Calculated properties

With r²SCAN, we obtain for oxygen-vacancy–chlorine complex near the interface of an amorphous SiO2 film on amorphous InGaZnO4 (distance from interface 1 into the amorphous InGaZnO4: 0.8 Å) (remark: one site in one model; shallow levels aren't counted) a lowest-formation-energy charge state across the whole amorphous InGaZnO4 band gap of 1 e.

With TASK, we obtain for oxygen vacancy near the a-Al2O3/a-InGaZnO4 interface (d = 3.2 Å from interface 1 into a-Al2O3, local coordination 4 × Al) (remark: one site in one model; shallow levels aren't counted; the defect moves or rebonds away from this site; a lower structure may be missing) a lowest-formation-energy charge state across the whole amorphous InGaZnO4 band gap of 2 e.